| compound | space group | case | method | remark | result |
|---|---|---|---|---|---|
| HfTiZr2O8 | No. 111 | +1.5% uniaxial strain along [001] | GGA-PBE | doubtful | conduction-band effective mass 2.34 m_e |
| CdCl2 | - | sheet | PBE+D3(BJ) | - | electron affinity χ 4.04 eV |